Simulation summary

We ran HSE06-D3(BJ)//r2SCAN+rVV10 on the reaction O-H* + MoO2Br2 → O-MoO2Br* + HBr at a full inhibitor layer of acetic acid (bound by AcOH + OH* → C2H3O2* + H2O; 3.4 per nm²), less one molecule per cell, on a-SiO2 with a surface OH coverage of 4.1 per nm² (lateral cell area: 1.45 nm²) (remark: not checked against measurements; one patch of a glass that a learned potential made; the slab has a lower form) and found that its energy of the transition state with respect to the separated reactants is 0.02 eV, its E_TS − E_IS, with the adsorbed state as initial state (IS) is 0.94 eV, its E_TS(inhibited) − E_TS(uninhibited), each at its best site is 0.08 eV, its reaction energy with the products still adsorbed, referenced to the separated reactants is -0.37 eV and its E(separated products) − E(separated reactants) is 0.03 eV.